{"compound": "AlSb (aluminium antimonide)", "method": "DFT-PBEsol", "ΔE_f [eV atom⁻¹]": -0.1, "measured": "formation enthalpy -0.26 eV/atom (cubic, 298 K)"}
{"compound": "Cd3Be2SeTe4", "space_group": "No. 119", "method": "PET-OMat-S+D3(BJ) (machine-learned potential)", "ΔE_f [eV atom⁻¹]": -0.3}
{"compound": "Ag2ZnGeSe4", "space_group": "I-4", "method": "rMS-RPBEl", "ΔE_f [eV atom⁻¹]": -0.3}
{"compound": "Sn4CdSeTe4", "space_group": "No. 160", "method": "SevenNet-0 (machine-learned potential)", "ΔE_f [eV atom⁻¹]": -0.3}
{"compound": "V4B2SnGe", "space_group": "No. 187", "method": "DFT-PBEsol", "ΔE_f [eV atom⁻¹]": -0.4}
{"compound": "Hg4SSeTe2", "space_group": "No. 160", "method": "r²SCAN+SOC", "remark": "doubtful: it includes the strain energy of another functional's geometry", "ΔE_f [eV atom⁻¹]": -0.2}
{"compound": "HgZn4Se4Te", "space_group": "No. 44", "method": "PET-OMAD-S (machine-learned potential)", "ΔE_f [eV atom⁻¹]": -0.5}
{"compound": "BeMgCd2Se4", "space_group": "No. 111", "method": "AM05", "ΔE_f [eV atom⁻¹]": -0.7}
{"compound": "MgIn2PbCl6", "space_group": "R3", "method": "PET-MAD-S 1.6 (machine-learned potential)", "ΔE_f [eV atom⁻¹]": -1.4}
{"compound": "CuHg2InSe4", "space_group": "No. 121", "method": "DFT (LDA)", "ΔE_f [eV atom⁻¹]": -0.3}
{"compound": "TaNb2Ga", "space_group": "No. 123", "method": "DFT-r2SCAN", "ΔE_f [eV atom⁻¹]": -0.2}
{"compound": "CaPtF", "space_group": "No. 166", "method": "OFR2", "remark": "doubtful: it includes the strain energy of another functional's geometry", "ΔE_f [eV atom⁻¹]": -2.2}
{"compound": "IrCu2", "space_group": "No. 189", "method": "DFT (LDA)", "remark": "doubtful: it includes the strain energy of another functional's geometry", "ΔE_f [eV atom⁻¹]": 0.3}
{"compound": "AgSbSn2", "space_group": "No. 123", "method": "BLYP", "ΔE_f [eV atom⁻¹]": 0.3}
{"compound": "KBaV2O6", "space_group": "No. 225", "method": "DFT-PBEsol", "ΔE_f [eV atom⁻¹]": -2.5}
{"compound": "Bi2O2S (bismuth oxysulphide)", "space_group": "No. 58", "method": "MACE-MPA-0 (machine-learned potential)", "ΔE_f [eV atom⁻¹]": -1.1}